Computed values

Calculations on molybdenum arsenide (Mo₅As₄) [I4/m, no. 87] with r2SCAN yield an electric field gradient Vzz at As of -12.2 ×10²¹ V/m², a quadrupole asymmetry parameter for arsenic of 0.80, an unsigned quadrupole coupling constant (QCC) of As of 91.8 MHz and a highest NQR transition frequency for As of 50.6 MHz.
Calculations on intermetallic Ti₃Ni₂Zn₃ [P6̄2m, no. 189] with r2SCAN yield an ε′(633 nm) of -3.2 and an imaginary permittivity ε″ at 633 nm of 23.
Calculations on C₂₅H₂₀Cl₄O₈S₄Si [I4̄, no. 82] with r²SCAN+rVV10 yield a calculated Eg^dir of 3.07 eV.
With r²SCAN shifted to the HSE06 gap, we obtain for Cs2NaNdF6 [Fm-3m] (remark: 4f levels left out) a refractive index in the long-wavelength limit of 1.50, a high-frequency relative permittivity of 2.26, a refractive index at 589 nm of 1.51, an Abbe number Vd of 83, a direct absorption onset at α = 1 μm⁻¹ of 9.00 eV and a calculated onset energy in excess of the band gap Eg of 0.03 eV.
With r²SCAN+U, we obtain for barium calcium uranium oxide (Ba₃CaU₂O₉) [P3̄m1, no. 164] a volume per atom of 17 Å³ per atom.
Calculations on calcium ruthenium iridium carbide (CaRuIrC₂) [I4̄m2, no. 119] with r2SCAN yield a DOS at EF with SOC of 0.39 per eV per atom and a cohesive energy Ec including the spin-orbit interaction of 5.82 eV per atom.
Calculations on C₁₁H₁₀N₂O₃ [P1̄, no. 2] with r²SCAN+rVV10 yield a N 2p orbital occupancy per atom of 2.6 and a VBM-referenced center of mass of the occupied N 2p partial DOS of -5.09 eV.
With r2SCAN, we obtain for K2Th(AsO4)2 [P21/c] an As 4s orbital occupancy per atom of 0.5, a VBM-referenced center of mass of the occupied As 4s partial DOS of -7.43 eV, an As 4p orbital occupancy per atom of 1.2, a VBM-referenced center of mass of the occupied As 4p partial DOS of -4.02 eV, an O 2p orbital occupancy per atom of 4.9 and a VBM-referenced center of mass of the occupied O 2p partial DOS of -1.68 eV.
With r²SCAN shifted to the HSE06 gap, we obtain for cerium thorium oxide (CeTh₃O₈) [Pm3̄m, no. 221] a refractive index in the long-wavelength limit of 2.14, a high-frequency relative permittivity of 4.57, a refractive index at 589 nm of 2.21, an Abbe number Vd of 21, a direct absorption onset at α = 1 μm⁻¹ of 3.60 eV and a calculated onset energy in excess of the band gap Eg of 0.14 eV.
With r²SCAN+rVV10, we obtain for SrAl₂Se₂S₂ [Cccm, no. 66] an electric field gradient Vzz at Sr of 3.18 ×10²¹ V/m², a quadrupole asymmetry parameter for strontium of 0.33, an unsigned quadrupole coupling constant (QCC) of Sr of 23.4 MHz, a highest NQR transition frequency for Sr of 3.87 MHz, an electric field gradient Vzz at Al of -1.15 ×10²¹ V/m² and a quadrupole asymmetry parameter for aluminum of 0.29.
Calculations on TmPtSb [F-43m] with r2SCAN yield an average atomic basin volume of thulium from Bader analysis of 15.4 Å3, an average atomic basin volume of platinum from Bader analysis of 26.0 Å3 and an average atomic basin volume of antimony from Bader analysis of 27.6 Å3.
With r2SCAN, we obtain for BaCo₂GeP [I4mm, no. 107] a shortest Co–P distance of 2.17 Å, a shortest Co–Ge distance of 2.32 Å and a shortest Ba–P distance of 3.33 Å.
With r2SCAN, we obtain for intermetallic V₃WMn₂ [P4/mmm, no. 123] an average Bader charge of V of 0.64 e, an average Bader charge of W of -0.88 e and an average Bader charge of Mn of -0.52 e.
Calculations on Sn6PTe3Se2 [C2/m] with r²SCAN+rVV10 yield a bare plasma frequency ωpl of 3.90 eV, an rms band velocity at the Fermi level of 7.72 ×10⁵ m/s, a ρ·λ of 26.4 ×10⁻¹⁶ Ω m², a ħω_p,min of 3.70 eV, a highest plasma frequency ωp in any direction of 4.17 eV and a product of resistivity and electron mean free path along the most favourable axis of 23.4 ×10⁻¹⁶ Ω m².
With r²SCAN+U, we obtain for CrPaTaO6 [C2/c] a shortest Ta–O distance of 1.95 Å, a shortest Cr–O distance of 2.07 Å and a shortest Pa–O distance of 2.10 Å.
With r2SCAN, we obtain for intermetallic V₃Mn [R3̄m, no. 166] an interband ε2 at 0.5 eV of 76, an interband ε2 at 0.75 eV of 50, an interband ε2 at 1 eV of 60, an interband ε2 at 1.25 eV of 53, an interband ε2 at 1.5 eV of 40 and an interband ε2 at 2 eV of 33.
Calculations on strontium nickel rhenium oxide (Sr₄NiRe₂O₁₂) [R3̄m, no. 166] with r²SCAN+U yield a slope of ln(magnetic moment) vs. ln(volume) of -0.07 and a bulk modulus of 123 GPa.
Calculations on Ca5YTe6 [C2/m] with r²SCAN+rVV10 yield an avg. Im ε_inter for λ from 800 to 2500 nm of 0.17.
Calculations on lanthanum cobalt silicide (LaCoSi₃) [Cmmm, no. 65] with r2SCAN yield an unsigned quadrupole coupling constant (QCC) of Co of 47.8 MHz and a highest NQR transition frequency for Co of 10.2 MHz.
With r2SCAN, we obtain for intermetallic Mg₅Rh₂Pd [Pbam, no. 55] a Rh 4d orbital occupancy per atom of 9.0, a normalized first moment of the occupied Rh 4d projected density of states about EF of -2.10 eV, a Pd 4d orbital occupancy per atom of 9.7 and a normalized first moment of the occupied Pd 4d projected density of states about EF of -3.57 eV.
With r²SCAN+rVV10, we obtain for rubidium potassium silver chloride (RbKAgCl₃) [P2₁/m, no. 11] an unsigned quadrupole coupling constant (QCC) of K of 0.625 MHz, a highest NQR transition frequency for K of 0.359 MHz, an electric field gradient Vzz at Ag of -3.85 ×10²¹ V/m² and a quadrupole asymmetry parameter for silver of 0.79.
Calculations on intermetallic Sr₂PdAl₇ [P4̄m2, no. 115] with r2SCAN yield a volume per atom of 21 Å³ per atom.
With r2SCAN, we obtain for Sc4Pd2In5 [P2/m] a density of states at the Fermi level of 0.58 per eV per atom.
With HSE06, we obtain for NdTe₂Se [Cmcm, no. 63] (remark: 4f levels left out) a calculated band-gap energy of 0.0 eV.